Calculated properties

According to r2SCAN, orthorhombic FeCo5 (Cmmm) has a largest atomic moment of 2.95 μB, a magnetisation of 2.10 T, a size of the spin polarisation at Fermi level of 55 % and a lead of parallel spins over the best other order of 153 meV per magnetic atom. According to r2SCAN, Hf3BeN (Cmcm) has a root-mean-square Fermi velocity of 3.57 10⁵ m/s, a plasma frequency along a of 5.20 eV, a plasma frequency along b of 2.63 eV and a plasma frequency along c of 2.89 eV. According to HSE06, cubic Lu2CdSe4 (Fd-3m) has a calculated band gap of 1.51 eV. At the DD-RSH-CAM with spin-orbit coupling level, tetragonal MgZnS2 (P-4m2) shows a calculated band gap of 4.68 eV. At the r2SCAN level, hexagonal La3AgSnS7 (P63) (temperature: 900, carriers: electrons, doping: 19) shows a ratio of the best axis's peak power factor with electrons at 900 K by AMSET to the worst axis's at that doping of 5.3, a peak figure of merit with electrons at 900 K for an assumed lattice of 0.28, an electrons' deformation potential of 1.8 eV and an electronic permittivity, as AMSET was given it of 6.9. According to phonons at Γ and the response to a field (r²SCAN), La3BiS6 (P21/m) (temperature: 900, bands: hse06, carriers: holes, doping: 19) has a static permittivity, as AMSET was given it of 33.1 and a polar phonon's effective energy of 29 meV. At the r2SCAN level, orthorhombic Ca3Pd4Ge4 (Immm) shows a ratio of the second-greatest to the greatest of the three principal plasma energies of 0.88, a share of sunlight that a flat surface absorbs of 39 %, a transmittance of daylight through a film 200 nm thick of 0.00 %, a plasmonic quality −ε1/ε2 at 555 nm of 0.60, a reflectance at 555 nm of 55 % and a contrast of the reflectance between polarisations at 555 nm of 50 points. At the r2SCAN level, trigonal LaRhTeO6 (P-31c) shows a density of 6.27 g/cm³, an energy above competing phases of -48 meV/atom and a cohesive energy of 5.10 eV/atom. At the r²SCAN+rVV10 level, monoclinic PbCu2CdTe3Se (Cm) shows an energy of formation of -0.23 eV/atom. According to r2SCAN, rhombohedral BaZnOTe (R3m) has a bulk modulus of 48 GPa. At the Boltzmann equation in the hybrid HSE06 level, rhombohedral Zn2NiSeO6 (R3) (temperature: 300) shows a mean width of the phonons, as a share of their frequency, at 300 K by the Boltzmann equation in HSE06 of 2.49 % and a share of the lattice thermal conductivity that is tunnelling between modes at 300 K by the Boltzmann equation in HSE06 of 6.88 %. At the r2SCAN level, the (170) surface of YCuSi2 (Cmcm) shows a surface energy of 1.17 J/m2.